1. HCN adsorbed on Si-terminated NiSi2(111): RPBE//rev-vdW-DF2 (remark: the same calculation in rev-vdW-DF2 missed its lab check) binding energy to the surface (negative if bound) -0.34 eV, formation energy relative to CH4(g), NH3(g) and H2(g) 2.86 eV
2. N2 adsorbed on bare Rh(111), coverage 1.01 per nm², intact: vdW-DF2 (remark: the same calculation in r2SCAN+rVV10 missed its lab check) ΔE_ads (negative means binding) -0.39 eV
3. MoOCl4 adsorbed on α-cristobalite SiO2(101) with 2.4 OSiMe3 and 2.4 OH per nm², coverage 0.61 per nm², intact: RPA+rSE@PBEsol//r2SCAN+rVV10 (remark: not checked against measurements; one of several forms of this termination) ΔE_ads (negative means binding) -0.61 eV
4. AlMe2Cl adsorbed on fluorinated monoclinic ZrO2(001), with 7.5 bridging F per nm², associative (non-dissociative) adsorption at 0.93 nm⁻²: rev-vdW-DF2//r2SCAN+rVV10 (remark: not checked against measurements; counts from the monomer, though the vapour can be largely dimers) ΔE_ads (negative means binding) -1.73 eV
5. Ir(111) with adsorbed H2: rev-vdW-DF2 (remark: this method missed its lab check) binding energy to the surface (negative if bound) -0.05 eV
6. H2 on the (110) surface of molybdenum precovered with 8.0 oxygen atoms per nm², A = 1.12 nm²: rev-vdW-DF2 (remark: this method missed its lab check on clean surfaces) binding energy to the surface (negative if bound) -0.07 eV
7. atomic H adsorbed on a free monolayer of h-BN, at an adsorbate coverage of 0.74 per square nanometre: HSE06-D3//r2SCAN+rVV10 (remark: not checked against measurements) ΔE_ads (negative means binding) -0.03 eV, adsorption energy referenced to half a gas-phase H2 molecule 2.24 eV
8. RuCp2 adsorbed on bare monoclinic HfO2(001), associative (non-dissociative) adsorption at 0.95 nm⁻²: HSE06-D3//r2SCAN+rVV10 (remark: not checked against measurements; the surface is metastable, as it has a lower form; a bond of the surface opens) ΔE_ads (negative means binding) -1.43 eV